ordered Hf1.5Zr0.5InC (space group P-6m2) by PBEsol -> formation energy from the elements -0.8 eV per atom